Simulation summary

Crystal; Symmetry; Functional; Remark; Energy of mixing ΔE_mix (reference states: In₂Ga₃AlP₆ and In₂Ga₃AlAs₆, both in space group Cm) [meV atom⁻¹]
In₂Ga₃AlAsP₅; Cm; rSCAN; doubtful: it includes the strain energy of another functional's geometry; 8.205